| compound | symmetry | system | functional | computed bandgap [eV] | experiment |
|---|---|---|---|---|---|
| TaAl | No. 65 | - | OFR2 | 0.00 | TaAl (phase not stated): band gap = 0 eV (metallic, no gap) |
| Sc<sub>2</sub>H<sub>2</sub>FBr<sub>3</sub> | No. 156 | - | HSE06+D3 | 4.02 | - |
| ordered Zn<sub>0.5</sub>Cd<sub>0.5</sub>Te | No. 31 | - | B3PW91 | 2.20 | - |
| Gd<sub>2</sub>AsO<sub>2</sub> | No. 139 | - | r²SCAN+SOC | 0.00 | - |
| t-HfO<sub>2</sub> | - | - | vdW-DF3-opt1 | 4.63 | HfO2 (phase not stated): band gap = 5.6 eV |
| HfTiCu | No. 123 | - | HSE12+SOC | 0.00 | - |
| ordered In<sub>0.6</sub>Ga<sub>0.4</sub>P<sub>0.4</sub>Sb<sub>0.6</sub> | No. 160 | - | r²SCAN+D4 | 0.00 | - |
| Na<sub>2</sub>TlPS<sub>4</sub> | No. 121 | - | DD-r²SCANH | 4.38 | - |
| InAl<sub>5</sub>PAs<sub>5</sub> | No. 25 | at 2 GPa | DD-r²SCANH | 2.08 | - |
| COS | No. 160 | at 3 GPa | r²SCAN+rVV10 | 4.52 | - |
| antiperovskite Sc<sub>3</sub>AlC | No. 221 | - | WC | 0.00 | - |
| Al<sub>3</sub>PSb<sub>2</sub> | No. 44 | +3% biaxial strain in the (001) plane | TASK | 1.71 | - |